Simulation summary

| compound | theory | remark | result |
|---|---|---|---|
| CaSnO$_3$–SrSnO$_3$ heterointerface, (001) orientation, at the in-plane lattice constant of NdScO$_3$ | a dielectric-dependent hybrid + SOC | this method failed a lab check: barrier for electrons | barrier height for electrons going from the first layer to the second layer -0.236 eV |
| CaHCl(001) covered by CuAl(001) | r²SCAN+rVV10 | - | shortest interatomic distance across the interface 2.48 Å; potential step due to the interface dipole 1.00 eV |